With ωB97M-V//ωB97X-D3(BJ), we obtain for the gas-phase dissociation IrO2I⁻ → IrOI + O⁻ (remark: not checked against measurements; unsure, as CCSD(T) disagrees; includes a large, rough spin-orbit shift; a ground state's spin is unsure; spin-contaminated) a ΔE_diss(0 K) of 6.17 eV. Calculations on the gas-phase dissociation AuMe(PF3)⁺ → Au(PF3) + CH3⁺ with ωB97M-V//ωB97X-D3(BJ) (remark: not checked against measurements) yield a ΔE_diss(0 K) of 4.08 eV. Calculations on the gas-phase dissociation GeMe3(OCH2CF3)⁺ → GeMe3 + OCH2CF3⁺ (rearranged) with ωB97M-V//ωB97X-D3(BJ) (remark: not checked against measurements) yield a ΔE_diss(0 K) of 2.71 eV. With ωB97M-V//ωB97X-D3(BJ), we obtain for the dissociation of gas-phase WH2F3⁺ into WHF3⁺ and H (remark: not checked against measurements) a ΔE_diss(0 K) of 2.10 eV. Calculations on the gas-phase dissociation ZnEt(NMe2)⁺ → ZnEt⁺ + NMe2 with ωB97M-V//ωB97X-D3(BJ) (remark: not checked against measurements; a structure keeps a stray imaginary mode) yield a ΔE_diss(0 K) of 2.60 eV. Calculations on the gas-phase dissociation In(NH2)3⁻ → In(NH2)2⁻ + NH2 with ωB97M-V//ωB97X-D3(BJ) (remark: not checked against measurements) yield a ΔE_diss(0 K) of 1.73 eV. With ωB97M-V//ωB97X-D3(BJ), we obtain for the gas-phase dissociation BCl(AsH3)⁺ → BCl + AsH3⁺ (remark: not checked against measurements) a ΔE_diss(0 K) of 2.34 eV. Calculations on the gas-phase dissociation SiH3Ph⁺ → SiH2Ph + H⁺ with ωB97M-V//ωB97X-D3(BJ) (remark: not checked against measurements) yield a ΔE_diss(0 K) of 8.35 eV. With ωB97M-V//ωB97X-D3(BJ), we obtain for the gas-phase dissociation MoCl4(PMe3)2⁻ → MoCl3(PMe3)2⁻ + Cl (remark: not checked against measurements) a ΔE_diss(0 K) of 4.28 eV. Calculations on the gas-phase dissociation InH3(NH3)⁻ (in loosely held pieces) → InH2(NH3)⁻ (as loosely held pieces) + H with ωB97M-V//ωB97X-D3(BJ) (remark: not checked against measurements) yield a ΔE_diss(0 K) of 2.18 eV. With ωB97M-V//ωB97X-D3(BJ), we obtain for the gas-phase dissociation Si(vinyl)2⁺ → Si(vinyl)⁺ + C2H3 (remark: not checked against measurements) a ΔE_diss(0 K) of 2.53 eV. Calculations on the gas-phase dissociation Cu(hfac)(vtms)⁻ → Cu(vtms) + hfac⁻ (hfac: hexafluoroacetylacetonato, vtms: vinyltrimethylsilane) with ωB97M-V//ωB97X-D3(BJ) (remark: not checked against measurements) yield a ΔE_diss(0 K) of 2.51 eV. With ωB97M-V//ωB97X-D3(BJ), we obtain for the gas-phase dissociation TiCl3(OMe)⁺ → TiCl3⁺ + OCH3 (remark: not checked against measurements) a ΔE_diss(0 K) of 2.28 eV. With ωB97M-V//ωB97X-D3(BJ), we obtain for the gas-phase dissociation SnCl3(OSiMe3)⁻ → SnCl3 + OSiMe3⁻ (remark: not checked against measurements) a ΔE_diss(0 K) of 3.27 eV. With ωB97M-V//ωB97X-D3(BJ), we obtain for gas-phase cleavage of SnH2(NH3)⁺ into SnH2 and NH3 with charge retention on NH3 (remark: not checked against measurements) a ΔE_diss(0 K) of 3.63 eV. Calculations on the gas-phase dissociation Ag(PMe3)⁻ (in loosely held pieces) → Ag⁻ + PMe3 with ωB97M-V//ωB97X-D3(BJ) (remark: not checked against measurements) yield a ΔE_diss(0 K) of 0.25 eV.